Computed values

Q: What does RPBE give for the (103) surface of YNiP2 (space group I-4m2)?
A: The hydrogen adsorption energy calculated with the RPBE functional is -0.35 eV.

Q: What does RPBE give for the (1 1 2) surface of Pt2ZnAl intermetallic (space group I4/mmm)?
A: The hydrogen adsorption energy calculated with the RPBE functional is -0.11 eV.